Computed values

HSE (33% exact exchange) defect energies with mass action run on CuGaSe₂ doped to 10^18.8 cm⁻³ with lithium and prepared at a growth temperature of 950 °C, a copper share of 0.5 and an anion share of 1 finished: log10 hole carrier concentration (cm-3) = 19.82, log10 of the number of compensating elementary charges per cm³ = 19.19, supersaturation in energy terms = -0.745 eV
band-to-band tunnelling in the simulated diode, from HSE06-matched PBE bands run on 1.4 µm of GaIn3P4, doped to 2.2e16 cm⁻³ finished: common logarithm of the tunnelling current at the onset of breakdown = -13.2 A/cm²
r2SCAN+rVV10 run on pyrochlore cadmium pyroniobate, (110) surface plane finished: ionization energy (IE) calculated with a semilocal XC functional = 7.68 eV, semi-local DFT electron affinity (EA) = 5.14 eV
vdW-DF-cx run on TlBiOF₂ in P4/nmm, tetragonal finished: magnetic moment per atom = 0.00 μB/atom
r2SCAN run on SnSe:Na ([Na] = 10^20.15 cm⁻³, growth temperature 490 °C, anion share 1) finished: log10 hole carrier concentration (cm-3) = 20.20, acceptor energy level = 0.00104 eV, common logarithm of the solubility per cubic centimeter = 20.36, supersaturation in energy terms = -0.0793 eV
GGA-PBE run on Si–CH₂–Si(CH₂) dimer capped with H₂N– on the left and –H on the right finished: strain and steric energy = 1.86 eV per dimer
r²SCAN run on InGeTaO₆ in P312, trigonal finished: ε_elec from r2SCAN = 4.42
r²SCAN run on LiYS2 in R-3m, (0001) surface, another cut (remark: may be polar) finished: specific surface energy = 1.33 J m⁻²